{"formula": "Si2H6* → 2 SiH3* on F-precovered, Si-terminated TaSi2(10-12) (15.7 F nm⁻²)", "case": "cell cross-section 1.53 nm^2", "xc": "optB88-vdW//rev-vdW-DF2", "remark": "the same calculation in rev-vdW-DF2 missed its lab check on clean surfaces' barriers; the layer has a lower arrangement that the search missed; the barrier may be too high, as the path starts above the reactants' lowest state; the surface itself rearranges; counts from the reactant's rearranged layer; the top may be too high, as its layer is in a higher form than the reactant's; the search may have missed a lower arrangement of the layer; may include a further rebuilding of the surface; a lower path, on which other bonds change too, may exist", "transition-state energy relative to the gas-phase reactant [eV]": 1.21}